DFT results

formula & symmetry & theory & ΔH$_{f}$ [eV per atom] \\
\hline
monoclinic Zr$_{5}$Rh$_{2}$ & #15 & r2SCAN & -0.4 \\
trigonal TlSn$_{2}$Te$_{3}$ & #164 & r2SCAN+rVV10 & -0.3 \\
tetragonal GdIrSi$_{3}$ & #107 & r2SCAN & -0.8 \\
Ba6SnO2 & C2/m & r2SCAN+rVV10 & -1.4 \\
orthorhombic SrAg$_{2}$ & #74 & revTPSS & -0.2 \\
rhombohedral CuHf$_{4}$N$_{3}$ & #166 & r2SCAN+rVV10 & -1.5 \\
tetragonal AgZn$_{2}$GaSe$_{4}$ & #121 & HSE06 & -0.7 \\
rhombohedral potassium hexafluororuthenate(V) (KRuF$_{6}$) & #166 & r2SCAN & -2.4 \\